Ta₃Nb₃P₂N₄ [P1] was studied in DFT-LDA, where its energy of mixing from TaNbP2 and TaNbN2 in the C2 structure equals 312.9 meV/atom.
Ta₃Nb₃P₄N₂ [C2] was studied in LAK (remark: doubtful: it includes the strain energy of another functional's geometry), where its energy of mixing from TaNbP2 and TaNbN2 in the C2 structure equals 256.2 meV/atom.